First-principles data

Formula & Symmetry & System & Method & Electron affinity (EA) [eV] \\
\hline
NaF$_{3}$ & R$\bar{3}$m, rhombohedral & (11$\bar{2}$0) surface, t$_{film}$ = 5.6 Å & DFT (r2SCAN) & 5.8 \\
CaZnOS & P6$_{3}$mc, hexagonal & (11$\bar{2}$0) surface, t$_{film}$ = 5.6 Å & DFT (LDA) & 2.8 \\